Task: estimate the r²SCAN+rVV10 result for the reaction NMe2* → MeN=CH2* + H* (ligand's decomposition on a metal; following HNMe2 → NMe2* + H) on clean (111) surface of Cu (0.88 nm² cell).
Answer: transition-state Bader charge of the reacting C atom 0.48 e, transition-state Bader charge of the reacting N atom -1.16 e and transition-state Bader charge of the reacting H atom -0.17 e